DFT results

## Ba3V4O13 (space group C2/c, No. 15)
r²SCANh results
high-frequency dielectric constant ε∞: 3.20

## bismuthinite (Bi2S3)
RPBE results
remark: it relaxed far from the starting structure
high-frequency dielectric constant ε∞: 7.21
lab value: electronic permittivity 10.9 (orthorhombic)

## spinel CoCr2O4 (space group Fd-3m, No. 227), on the r2SCAN+U structure
r²SCAN+U with independent particles and HSE06's gap results
high-frequency dielectric constant ε∞: 4.57

## scheelite-type BaWO4 (space group I4_1/a, No. 88)
DFT-PBE results
high-frequency dielectric constant ε∞: 3.37

## dolomite CaMg(CO3)2 (space group R-3, No. 148)
HSE06+D3 results
high-frequency dielectric constant ε∞: 2.60

## NaCl-type BaS
revPBE results
high-frequency dielectric constant ε∞: 4.60
lab value: electronic permittivity 4.64 (rock-salt)

## BaTm2ZnO5 (space group Pnma)
DFT-PBE results
high-frequency dielectric constant ε∞: 4.50

## DyFeO3 (space group Pnma, No. 62)
HSE06+D3 results
high-frequency dielectric constant ε∞: 4.99